Calculated properties

At the GFN1-xTB (tight binding) level, Sn2Si in Imma, no. 74 (+1% strain applied along the [010] axis) shows a V/N of 29.3 A^3/atom.
At the rSCAN level, ordered Zr0.25Ti0.75Si in Pmc2_1, no. 26 (Pmc21 ordering, 40% unlike pairs) shows a DOS near EF (about ±0.4 eV) of 0.359 states/eV per atom.
According to DFT (PBE), ordered Mg0.5Zn0.5Se in R-3m, no. 166 (pressure: 1.5 GPa) has an a-axis lattice constant of 3.822 Å, a c-axis lattice parameter of 18.70 Å, a density ρ of 5.213 g/cm³, an average nearest-neighbor distance ⟨dNN⟩ of 2.688 Å, a minimum first-shell coordination distance d_min of Mg of 2.730 Å and a maximum distance from Mg to its first-shell neighbors of 2.730 Å.
At the DFT (PBEsol) level, MgSnAs2 in R3m (-1.5% uniaxial strain along [0001]) (remark: doubtful) shows a DOS near EF (about ±0.2 eV) of 0.068 states/eV per atom.
At the DFT (PBEsol) level, Cu3Ni in R-3m, no. 166 (biaxially strained by +1% in the (0001) plane) shows a perpendicular strain ε⊥ along the (0001) normal of -0.719 %.
According to PET-MAD-S 1.6 (machine-learned potential), VTa3O10 in Amm2, no. 38 (biaxially strained by +1.5% in the (100) plane) has an E(ε) − E(0) of 5.268 meV/atom and a ⟨σ∥⟩ (tension positive) of 3.382 GPa.
According to MS2, Mg6S4SeTe in P3m1, no. 156 (remark: doubtful: it includes the strain energy of another functional's geometry) has an E_f of -1.39 eV per atom.
At the DFT (r2SCAN) level, Rh3Nb in Pm-3m, no. 221 (remark: doubtful: it includes the strain energy of another functional's geometry) shows an E_f of -0.56 eV per atom.
According to LAK, a sheet of Sb2Ge3O9 (+1% uniaxial strain in its plane, at right angles to a shortest lattice vector) has an EA of 1.85 eV.
According to DFT (r2SCAN), PbCdAs2 in Aem2, no. 39 has a density ρ of 6.468 g/cm³, an average nearest-neighbor distance ⟨dNN⟩ of 2.659 Å, an a-axis lattice constant of 8.797 Å, a lattice constant b of 8.829 Å, a c-axis lattice parameter of 12.41 Å and a mean Pb-site bond distance (CN = 4) of 2.734 Å.
According to GFN1-xTB (tight binding), ordered Ge0.75Si0.25 in P-6m2, no. 187 (-3% strain applied along the [0001] axis) has an E(ε) − E(0) of 7.869 meV/atom and a uniaxial stress (+ tensile, − compressive) of -3.542 GPa.
According to DFT (LDA), NiPt3Ge2Si2 in Pm, no. 6 (biaxially strained by -1.5% in the (001) plane) has a DOS near EF (about ±0.2 eV) of 0.289 states/eV per atom.